Computed values

According to r²SCAN+rVV10, C13H6CrO5 (P-1, No. 2) has a nearest-neighbour H–C distance of 1.08 angstrom, a nearest-neighbour C–O distance of 1.15 angstrom, a shortest C–C distance of 1.34 angstrom and a nearest-neighbour Cr–C distance of 1.83 angstrom.
At the r²SCAN shifted to the HSE06 gap + spin-orbit coupling level, BiNaSeS (R3m, No. 160) shows an ordinary refractive index at 589 nm of 4.26 and a refractive index nc at 589 nm of 3.44.
At the r²SCAN+U level, MnCuLiCl6 (P42nm, No. 102) shows a formation energy relative to the convex hull of 32 meV/atom and a crystal density of 2.85 g/cm3.
At the r²SCAN level, the 121Sb Mössbauer parameters of Ag3SbS4 (Pmn21, No. 31) shows an antimony isomer shift referenced to InSb of 1.50 mm/s, an antimony nuclear quadrupole coupling e²Qq of 0.27 mm/s, a principal EFG component Vzz at the Sb site of -0.63 ×10²¹ V/m² and a ηQ(Sb) of 0.92.
According to HSE, VNbEuSrO6 (P1, No. 1) has a size of the largest magnetic moment inside any europium atomic sphere of 6.75 μ_B and a size of the largest magnetic moment inside any vanadium atomic sphere of 1.49 μ_B.
At the r²SCAN level, Na3MoN3 (Cc) shows a bulk modulus K of 58 GPa.
According to r²SCAN, Ga6Ac3O14 (P321, No. 150) has a ρλ figure of merit along the worst transport axis of 96.6 ×10⁻¹⁶ Ω m² and a spin polarization of the current of -100 %.
According to r²SCAN, In2Nb3TaC2 (P3m1, No. 156) has an ε2^inter(3 eV) of 20 and an ε2^inter(5 eV) of 13.
At the r²SCAN+U level, GaCrRuO6 (P42nm) shows an electron effective mass of 3.70 m0.
According to r²SCAN, Ga2V3C (P4132, No. 213) has a G-modulus of 125 GPa, a tensile modulus of 311 GPa, a Poisson ratio of 0.25, a crystal density of 7.02 g/cm3, a bulk modulus of 206 GPa and a Ranganathan–Ostoja-Starzewski anisotropy index of 0.03.
At the r²SCAN level, La2C2Te (C2/c, No. 15) shows a ρλ figure of merit along the worst transport axis of 593 ×10⁻¹⁶ Ω m².
According to r²SCAN, Ca4Ni4Sn3 (Cmcm) has a computed SOC-corrected band gap of 0.00 eV.
According to r²SCAN, Sr3NaSbO6 (R-3c, No. 167) has a Sr quadrupolar coupling constant CQ (absolute value) of 43.4 MHz, a frequency of the uppermost Sr NQR line of 7.23 MHz, a principal EFG component Vzz at the Sb site of -0.174 ×10²¹ V/m², a ηQ(Sb) of 0.00, a Sb quadrupolar coupling constant CQ (absolute value) of 2.29 MHz and a frequency of the uppermost Sb NQR line of 0.686 MHz.
According to r²SCAN+rVV10 shifted to the HSE06 gap, C6H7N3 (P21/c, No. 14) has a refractive index n at 31° from [100] (λ = 589 nm) of 1.51, a RI at 589 nm (37° from the c axis) of 1.83 and a refractive index for 589 nm light polarised parallel to the b-axis of 1.99.
At the r²SCAN level, Ga5CuRu4 (P4/mmm, No. 123) shows a principal EFG component Vzz at the Cu site of -4.14 ×10²¹ V/m², a ηQ(Cu) of 0.00, a Cu quadrupolar coupling constant CQ (absolute value) of 22.0 MHz and a frequency of the uppermost Cu NQR line of 11.0 MHz.
According to r²SCAN, Ga2ZnAu2Ca (P-3m1, No. 164) has a plasma frequency ωp of 6.31 eV, a Fermi-surface rms average of vF of 9.70 ×10⁵ m/s, an interconnect figure of merit ρλ of 12.8 ×10⁻¹⁶ Ω m², a plasma frequency along the direction where it is lowest of 3.38 eV, a maximum plasma frequency of 7.35 eV and a resistivity × MFP along the best axis of 9.80 ×10⁻¹⁶ Ω m².
According to r²SCAN, UTc2Cu (P4/mmm) has a Cu 3d orbital occupancy per atom of 9.6 and a copper 3d band centre (filled states only, Fermi level at zero) of -3.40 eV.
According to r²SCAN, MgCoAl5 (P4/mmm) has a plasma frequency ωp of 4.80 eV, a Fermi-surface rms average of vF of 6.22 ×10⁵ m/s, an interconnect figure of merit ρλ of 14.8 ×10⁻¹⁶ Ω m², a plasma frequency along the direction where it is lowest of 4.70 eV, a maximum plasma frequency of 4.84 eV and a resistivity × MFP along the best axis of 14.0 ×10⁻¹⁶ Ω m².
According to r²SCAN+U, MgMnV(PO4)2F2 (P1) has a Mn 3d orbital occupancy per atom of 5.1, a Mn 3d-band center vs. VBM (occupied states) of -2.30 eV, a V 3d orbital occupancy per atom of 2.8, a V 3d-band center vs. VBM (occupied states) of -4.40 eV, a P 3p orbital occupancy per atom of 1.0 and a P 3p-band center vs. VBM (occupied states) of -6.71 eV.
According to r²SCAN+U, NiVO9P2 (Pnma, No. 62) has an n-type DOS effective mass of 16 m0, a NC (300 K) of 1.6e+21 cm^-3, a ΔE to next CB (same spin) of 0.00 eV, an effective hole mass of 6.8 m0, a hole DOS effective mass of 6.0 m0 and a NV (300 K) of 3.7e+20 cm^-3.
According to r²SCAN, OsNa5O6 (C2/m, No. 12) has a G-modulus of 46.1 GPa, a tensile modulus of 112 GPa, a Poisson ratio of 0.22, a crystal density of 4.70 g/cm3, a bulk modulus of 65.6 GPa and a Ranganathan–Ostoja-Starzewski anisotropy index of 0.16.
At the r²SCAN level, Al2Ir2Co2FeTi (P-4m2, No. 115) shows a plasma frequency ωp of 3.17 eV, a Fermi-surface rms average of vF of 5.11 ×10⁵ m/s, an interconnect figure of merit ρλ of 26.9 ×10⁻¹⁶ Ω m², a plasma frequency along the direction where it is lowest of 1.99 eV, a maximum plasma frequency of 3.61 eV and a resistivity × MFP along the best axis of 21.4 ×10⁻¹⁶ Ω m².
At the r²SCAN shifted to the HSE06 gap level, SrLi4Sb2 (R-3m, No. 166) shows a static refractive index n(0) of 2.84, an electronic dielectric constant of 8.07, a refractive index at a wavelength of 589 nm of 3.52, a long-wavelength Δn of 0.073, a birefringence value (Δn) at λ = 589 nm of 0.282 and a lowest photon energy with direct absorption coefficient α_dir ≥ 1 μm⁻¹ of 2.32 eV.
At the r²SCAN level, Na2FeIO6 (P21/c) shows an electron mass 10° off the [10−1] direction of 0.92 m0, an electron effective mass along [010] of 1.1 m0 and an electron mass 26° off the [101] direction of 1.1 m0.